First-principles data

With DD-PBE0 on HSE06 geometries, we obtain for a Se dopant on an O site in beta-Ga<sub>2</sub>O<sub>3</sub> (charge +1, spin 1/2, on the O site with 3 Ga at a mean 1.91 Å, about C1 symmetry, nucleus: Ga with 5 O at 1.91 to 2.07 Å and 1 Se at 2.51 Å, 2.51 Å from the atom with the most spin) (remark: this charge is never the stable one) an e²qQ/h for ⁶⁹Ga of -6.87 MHz and an atomic spin population (Voronoi partitioning) of 0.042 electrons. With r2SCAN on HSE06 geometries, we obtain for the As-Fe pair (As<sub>N</sub>–Fe<sub>Ga</sub>) in hexagonal GaN (charge 0, spin 5/2, about C3v symmetry, nucleus: Ga with 4 N at 1.96 to 1.97 Å, 5.62 Å from the atom with the most spin) an e²qQ/h for ⁶⁹Ga of 5.75 MHz and an atomic spin population (Voronoi partitioning) of 0.004 electrons.